First-principles data

1. MgY₂HfO₆ [R-3, no. 148]: HISS computed band gap 6.94 eV